At the HSE06 + Boltzmann transport with a constant mean free path level, Zr5Pb3Sn [No. 193] (DFT-r2SCAN optimised crystal structure) (remark: the same calculation in r2SCAN missed its lab check; so anisotropic that a polycrystal's value can lie far from the mean) shows an ordinary Hall effect (OHE) coefficient in a weak a-axis magnetic field at 295 K (negative for electrons) of -0.815 ×10⁻¹⁰ m³/C, a R_H (ordinary, B → 0, B ∥ c, T = 295 K, negative if electron-like) of 5.66 ×10⁻¹⁰ m³/C and a low-field ordinary Hall constant at 295 K, averaged over field directions (positive if hole-like) of 1.34 ×10⁻¹⁰ m³/C. According to r2SCAN + Boltzmann transport with a constant relaxation time, LaRh2Ge2 [No. 139] (DFT-r2SCAN optimised crystal structure) (remark: this method missed its lab check on Hall coefficients for a constant mean free path; a component's sign depends on the scattering that is assumed; so anisotropic that a polycrystal's value can lie far from the mean) has an ordinary Hall effect (OHE) coefficient in a weak a-axis magnetic field at 295 K (negative for electrons) of 4.89 ×10⁻¹⁰ m³/C, a R_H (ordinary, B → 0, B ∥ c, T = 295 K, negative if electron-like) of 2.59 ×10⁻¹⁰ m³/C and a low-field ordinary Hall constant at 295 K, averaged over field directions (positive if hole-like) of 4.12 ×10⁻¹⁰ m³/C. According to r2SCAN + spin-orbit coupling + Boltzmann transport with a constant mean free path, MoIr3 [No. 194] (DFT-r2SCAN optimised crystal structure) (remark: the same calculation in r2SCAN missed its lab check; a component's sign depends on the scattering that is assumed) has an ordinary Hall effect (OHE) coefficient in a weak a-axis magnetic field at 295 K (negative for electrons) of -0.564 ×10⁻¹⁰ m³/C, a R_H (ordinary, B → 0, B ∥ c, T = 295 K, negative if electron-like) of 2.24 ×10⁻¹⁰ m³/C and a low-field ordinary Hall constant at 295 K, averaged over field directions (positive if hole-like) of 0.369 ×10⁻¹⁰ m³/C. According to HSE06 + Boltzmann transport with a constant mean free path, MgZn2-type ScRe2 (DFT-r2SCAN optimised crystal structure) (remark: the same calculation in r2SCAN missed its lab check; the mean Hall coefficient's sign depends on the scattering that is assumed) has an ordinary Hall effect (OHE) coefficient in a weak a-axis magnetic field at 295 K (negative for electrons) of -1.86 ×10⁻¹⁰ m³/C, a R_H (ordinary, B → 0, B ∥ c, T = 295 K, negative if electron-like) of 1.47 ×10⁻¹⁰ m³/C and a low-field ordinary Hall constant at 295 K, averaged over field directions (positive if hole-like) of -0.751 ×10⁻¹⁰ m³/C. According to PBEsol + Boltzmann transport with a constant mean free path, TiOsSi [No. 46] (DFT-r2SCAN optimised structure, c_0 < a_0 < b_0) (remark: the same calculation in r2SCAN missed its lab check; a component's sign depends on the scattering that is assumed; so anisotropic that a polycrystal's value can lie far from the mean) has an ordinary Hall effect (OHE) coefficient in a weak a-axis magnetic field at 295 K (negative for electrons) of 2.30 ×10⁻¹⁰ m³/C, a weak-field ordinary Hall coefficient at 295 K with the magnetic field along the b axis of 4.71 ×10⁻¹⁰ m³/C, a R_H (ordinary, B → 0, B ∥ c, T = 295 K, negative if electron-like) of -8.84 ×10⁻¹⁰ m³/C and a low-field ordinary Hall constant at 295 K, averaged over field directions (positive if hole-like) of -0.609 ×10⁻¹⁰ m³/C. At the r2SCAN + Boltzmann transport with a constant relaxation time level, CaRh2P2 [No. 139] (DFT-r2SCAN optimised crystal structure) (remark: this method missed its lab check on Hall coefficients for a constant mean free path; so anisotropic that a polycrystal's value can lie far from the mean) shows an ordinary Hall effect (OHE) coefficient in a weak a-axis magnetic field at 295 K (negative for electrons) of 0.191 ×10⁻¹⁰ m³/C, a R_H (ordinary, B → 0, B ∥ c, T = 295 K, negative if electron-like) of 3.42 ×10⁻¹⁰ m³/C and a low-field ordinary Hall constant at 295 K, averaged over field directions (positive if hole-like) of 1.27 ×10⁻¹⁰ m³/C. At the r2SCAN + Boltzmann transport with a constant mean free path level, Heusler ScPd2In [No. 225] (DFT-r2SCAN optimised crystal structure) (remark: this method missed its lab check; the lattice has imaginary phonons at 295 K in one or more functionals) shows a weak-field ordinary Hall coefficient at 295 K of 0.995 ×10⁻¹⁰ m³/C. According to r2SCAN + spin-orbit coupling + Boltzmann transport with a constant relaxation time, Zr2InC MAX phase [No. 194] (DFT-r2SCAN optimised crystal structure) (remark: the same calculation in r2SCAN missed its lab check on Hall coefficients for a constant mean free path; the mean Hall coefficient's sign depends on the scattering that is assumed; so anisotropic that a polycrystal's value can lie far from the mean) has an ordinary Hall effect (OHE) coefficient in a weak a-axis magnetic field at 295 K (negative for electrons) of -3.23 ×10⁻¹⁰ m³/C, a R_H (ordinary, B → 0, B ∥ c, T = 295 K, negative if electron-like) of 2.43 ×10⁻¹⁰ m³/C and a low-field ordinary Hall constant at 295 K, averaged over field directions (positive if hole-like) of -1.34 ×10⁻¹⁰ m³/C. According to r2SCAN + spin-orbit coupling + Boltzmann transport with a constant mean free path, Lu5Ge3 [No. 193] (DFT-r2SCAN optimised crystal structure) (remark: the same calculation in r2SCAN missed its lab check) has an ordinary Hall effect (OHE) coefficient in a weak a-axis magnetic field at 295 K (negative for electrons) of -7.48 ×10⁻¹⁰ m³/C, a R_H (ordinary, B → 0, B ∥ c, T = 295 K, negative if electron-like) of -21.3 ×10⁻¹⁰ m³/C and a low-field ordinary Hall constant at 295 K, averaged over field directions (positive if hole-like) of -12.1 ×10⁻¹⁰ m³/C. At the r2SCAN + Boltzmann transport with a constant relaxation time level, FeB-type TiSi [Pnma] (r2SCAN structure, axes b < c < a) (remark: this method missed its lab check on Hall coefficients for a constant mean free path; a component's sign depends on the scattering that is assumed) shows an ordinary Hall effect (OHE) coefficient in a weak a-axis magnetic field at 295 K (negative for electrons) of -11.3 ×10⁻¹⁰ m³/C, a weak-field ordinary Hall coefficient at 295 K with the magnetic field along the b axis of -25.7 ×10⁻¹⁰ m³/C, a R_H (ordinary, B → 0, B ∥ c, T = 295 K, negative if electron-like) of -2.88 ×10⁻¹⁰ m³/C and a low-field ordinary Hall constant at 295 K, averaged over field directions (positive if hole-like) of -13.3 ×10⁻¹⁰ m³/C. At the r2SCAN + Boltzmann transport with electron-phonon scattering level, Zr2SnC MAX phase [P63/mmc] (remark: this method missed its lab check on Hall coefficients for a constant mean free path) shows an ordinary Hall effect (OHE) coefficient in a weak a-axis magnetic field at 295 K (negative for electrons) of -2.14 ×10⁻¹⁰ m³/C, a R_H (ordinary, B → 0, B ∥ c, T = 295 K, negative if electron-like) of 0.086 ×10⁻¹⁰ m³/C, a low-field ordinary Hall constant at 295 K, averaged over field directions (positive if hole-like) of -1.40 ×10⁻¹⁰ m³/C and a Hall mobility μ_H limited by electron-phonon scattering (T = 295 K, from orientationally averaged quantities) of 8.0 cm²/(V s). According to PBEsol + Boltzmann transport with a constant relaxation time, Y3Pt2Ga9 [No. 71] (r2SCAN-relaxed structure, a < b < c) (remark: the same calculation in r2SCAN missed its lab check on Hall coefficients for a constant mean free path; a component's sign depends on the scattering that is assumed; so anisotropic that a polycrystal's value can lie far from the mean) has an ordinary Hall effect (OHE) coefficient in a weak a-axis magnetic field at 295 K (negative for electrons) of 1.23 ×10⁻¹⁰ m³/C, a weak-field ordinary Hall coefficient at 295 K with the magnetic field along the b axis of 1.67 ×10⁻¹⁰ m³/C, a R_H (ordinary, B → 0, B ∥ c, T = 295 K, negative if electron-like) of 1.13 ×10⁻¹⁰ m³/C and a low-field ordinary Hall constant at 295 K, averaged over field directions (positive if hole-like) of 1.34 ×10⁻¹⁰ m³/C. At the r2SCAN + spin-orbit coupling + Boltzmann transport with a constant mean free path level, LaCu4P3 [No. 129] (DFT-r2SCAN optimised crystal structure) (remark: the same calculation in r2SCAN missed its lab check; a component's sign depends on the scattering that is assumed) shows an ordinary Hall effect (OHE) coefficient in a weak a-axis magnetic field at 295 K (negative for electrons) of 15.9 ×10⁻¹⁰ m³/C, a R_H (ordinary, B → 0, B ∥ c, T = 295 K, negative if electron-like) of 2.94 ×10⁻¹⁰ m³/C and a low-field ordinary Hall constant at 295 K, averaged over field directions (positive if hole-like) of 11.6 ×10⁻¹⁰ m³/C. At the LAK + Boltzmann transport with a constant mean free path level, Zr5Rh2In4 [Pbam] (r2SCAN structure, axes c < a < b) (remark: the same calculation in r2SCAN missed its lab check; so anisotropic that a polycrystal's value can lie far from the mean) shows an ordinary Hall effect (OHE) coefficient in a weak a-axis magnetic field at 295 K (negative for electrons) of -12.3 ×10⁻¹⁰ m³/C, a weak-field ordinary Hall coefficient at 295 K with the magnetic field along the b axis of -6.96 ×10⁻¹⁰ m³/C, a R_H (ordinary, B → 0, B ∥ c, T = 295 K, negative if electron-like) of -33.1 ×10⁻¹⁰ m³/C and a low-field ordinary Hall constant at 295 K, averaged over field directions (positive if hole-like) of -17.5 ×10⁻¹⁰ m³/C. According to r2SCAN + Boltzmann transport with a constant relaxation time, YVB4 [Pbam] (r2SCAN structure, axes c < a < b) (remark: this method missed its lab check on Hall coefficients for a constant mean free path; so anisotropic that a polycrystal's value can lie far from the mean) has an ordinary Hall effect (OHE) coefficient in a weak a-axis magnetic field at 295 K (negative for electrons) of -32.0 ×10⁻¹⁰ m³/C, a weak-field ordinary Hall coefficient at 295 K with the magnetic field along the b axis of -24.1 ×10⁻¹⁰ m³/C, a R_H (ordinary, B → 0, B ∥ c, T = 295 K, negative if electron-like) of 13.8 ×10⁻¹⁰ m³/C and a low-field ordinary Hall constant at 295 K, averaged over field directions (positive if hole-like) of -14.1 ×10⁻¹⁰ m³/C. At the r2SCAN + Boltzmann transport with electron-phonon scattering level, hcp Pb (remark: this method missed its lab check on Hall coefficients for a constant mean free path; the phonons aren't converged) shows an ordinary Hall effect (OHE) coefficient in a weak a-axis magnetic field at 295 K (negative for electrons) of 1.14 ×10⁻¹⁰ m³/C, a R_H (ordinary, B → 0, B ∥ c, T = 295 K, negative if electron-like) of 1.22 ×10⁻¹⁰ m³/C, a low-field ordinary Hall constant at 295 K, averaged over field directions (positive if hole-like) of 1.16 ×10⁻¹⁰ m³/C and a Hall mobility μ_H limited by electron-phonon scattering (T = 295 K, from orientationally averaged quantities) of 4.4 cm²/(V s). At the LAK + Boltzmann transport with a constant mean free path level, PbTaSe2 [No. 187] (DFT-r2SCAN optimised crystal structure) (remark: the same calculation in r2SCAN missed its lab check; the lattice has imaginary phonons at 295 K in one or more functionals; a component's sign depends on the scattering that is assumed; so anisotropic that a polycrystal's value can lie far from the mean) shows an ordinary Hall effect (OHE) coefficient in a weak a-axis magnetic field at 295 K (negative for electrons) of 5.04 ×10⁻¹⁰ m³/C, a R_H (ordinary, B → 0, B ∥ c, T = 295 K, negative if electron-like) of 3.15 ×10⁻¹⁰ m³/C and a low-field ordinary Hall constant at 295 K, averaged over field directions (positive if hole-like) of 4.42 ×10⁻¹⁰ m³/C. At the LAK + Boltzmann transport with a constant relaxation time level, ScRuSi [Pnma] (r2SCAN structure, axes b < a < c) (remark: the same calculation in r2SCAN missed its lab check on Hall coefficients for a constant mean free path; so anisotropic that a polycrystal's value can lie far from the mean) shows an ordinary Hall effect (OHE) coefficient in a weak a-axis magnetic field at 295 K (negative for electrons) of 1.05 ×10⁻¹⁰ m³/C, a weak-field ordinary Hall coefficient at 295 K with the magnetic field along the b axis of 1.97 ×10⁻¹⁰ m³/C, a R_H (ordinary, B → 0, B ∥ c, T = 295 K, negative if electron-like) of 3.57 ×10⁻¹⁰ m³/C and a low-field ordinary Hall constant at 295 K, averaged over field directions (positive if hole-like) of 2.20 ×10⁻¹⁰ m³/C. According to r2SCAN + Boltzmann transport with a constant mean free path, A15 Nb3Ga (DFT-r2SCAN optimised crystal structure) (remark: this method missed its lab check; the lattice has imaginary phonons at 295 K in one or more functionals; the mean Hall coefficient's sign depends on the scattering that is assumed; the bands' parts of the mean Hall coefficient nearly cancel, so unequal scattering could change even its sign) has a weak-field ordinary Hall coefficient at 295 K of -0.894 ×10⁻¹⁰ m³/C. At the PBEsol + Boltzmann transport with a constant relaxation time level, La3Al [No. 221] (DFT-r2SCAN optimised crystal structure) (remark: the same calculation in r2SCAN missed its lab check on Hall coefficients for a constant mean free path; the lattice has imaginary phonons at 295 K in one or more functionals) shows a weak-field ordinary Hall coefficient at 295 K of -0.270 ×10⁻¹⁰ m³/C. According to LAK + Boltzmann transport with a constant mean free path, La2C2Cl [C2/c] (r2SCAN structure, axes b < c < a) (remark: the same calculation in r2SCAN missed its lab check; the mean Hall coefficient's sign depends on the scattering that is assumed; so anisotropic that a polycrystal's value can lie far from the mean; numerically unsure, as it hardly conducts in one direction) has a low-field ordinary Hall constant at 295 K, averaged over field directions (positive if hole-like) of 15.8 ×10⁻¹⁰ m³/C. At the HSE06 + Boltzmann transport with a constant mean free path level, 1T-RhTe2 (DFT-r2SCAN optimised crystal structure) (remark: the same calculation in r2SCAN missed its lab check; without dispersion, so weakly bound layers or chains may lie too far apart) shows an ordinary Hall effect (OHE) coefficient in a weak a-axis magnetic field at 295 K (negative for electrons) of 1.67 ×10⁻¹⁰ m³/C, a R_H (ordinary, B → 0, B ∥ c, T = 295 K, negative if electron-like) of 4.11 ×10⁻¹⁰ m³/C and a low-field ordinary Hall constant at 295 K, averaged over field directions (positive if hole-like) of 2.48 ×10⁻¹⁰ m³/C. At the PBEsol + Boltzmann transport with a constant mean free path level, LaCoGe3 [No. 107] (DFT-r2SCAN optimised crystal structure) (remark: the same calculation in r2SCAN missed its lab check) shows an ordinary Hall effect (OHE) coefficient in a weak a-axis magnetic field at 295 K (negative for electrons) of 0.879 ×10⁻¹⁰ m³/C, a R_H (ordinary, B → 0, B ∥ c, T = 295 K, negative if electron-like) of 2.15 ×10⁻¹⁰ m³/C and a low-field ordinary Hall constant at 295 K, averaged over field directions (positive if hole-like) of 1.30 ×10⁻¹⁰ m³/C. At the r2SCAN + Boltzmann transport with a constant relaxation time level, orthorhombic IrSi (after r2SCAN structural relaxation, unit cell with b < a < c) (remark: this method missed its lab check on Hall coefficients for a constant mean free path; the lattice has imaginary phonons at 295 K in one or more functionals; so anisotropic that a polycrystal's value can lie far from the mean) shows an ordinary Hall effect (OHE) coefficient in a weak a-axis magnetic field at 295 K (negative for electrons) of 5.72 ×10⁻¹⁰ m³/C, a weak-field ordinary Hall coefficient at 295 K with the magnetic field along the b axis of 3.29 ×10⁻¹⁰ m³/C, a R_H (ordinary, B → 0, B ∥ c, T = 295 K, negative if electron-like) of 3.86 ×10⁻¹⁰ m³/C and a low-field ordinary Hall constant at 295 K, averaged over field directions (positive if hole-like) of 4.29 ×10⁻¹⁰ m³/C.